Formula, Symmetry, Functional, Refractive index at long wavelengths, Electronic permittivity, Refractive index at 589 nm, Birefringence at long wavelengths, Birefringence at 589 nm, Onset of direct absorption at 1 per μm [eV]
CoMnAlO4, "P4122, #91", r2SCAN+U shifted to the HSE06 gap, 2.03, 4.11, 2.16, 0.193, 0.266, 2.19